DFT results

## orthorhombic ordered Sn0.5Si0.5O2 (010) (Cmmm), t_film = 9.7 Å
HSE06@PBE results
electron affinity: 5.3 eV